RhRuSe₄ in P2₁/c, No. 14 | r2SCAN | bare intraband plasma frequency ħω_p: 2.62 eV | smallest principal Drude plasma energy ħω_p: 2.22 eV | lowest bulk plasmon energy: 6.93 eV | solar absorptance αs (opaque): 56 % | luminous transmittance T_lum for a 10 nm thin film: 22 % | energy width ΔE of the hyperbolic window: 0.00 eV